Simulation summary

Crystal & Symmetry & Theory & net magnetic moment μ [μB per atom] \\
\hline
Ni₂RhSi₆ & I4/mmm & r2SCAN & 0.00 \\
CrNb₁₀VAsTe₁₅ & Pm & r2SCAN & 0.09 \\
Zr₆Ga₃Si & Amm2 & r2SCAN & 0.00 \\
TiPt8 & I4/mmm & r2SCAN & 0.00 \\